Computed values

Sc3Ge2Cl (#164)
functional: DFT (PBE)
calculated band-gap energy: 0.00 eV

BiTe (Fm-3m)
functional: RPBE
calculated band-gap energy: 0.00 eV

ordered MgS0.25Se0.75 (#9)
functional: r2SCAN meta-GGA
remark: doubtful: it includes the strain energy of another functional's geometry
formation enthalpy: -1.52 eV per atom

LaRu2BiO6 (#155)
functional: WC
density of states within about 0.2 eV of the Fermi energy: 0.526 states/eV per atom
DOS spin polarization near E_F: -66.69 %
maximum site-projected spin moment: 0.575 Bohr magnetons